First-principles data

According to PET-OMat-S (machine-learned potential), BeZnSn2P2As2 (space group P1) has a compression modulus of 62 GPa.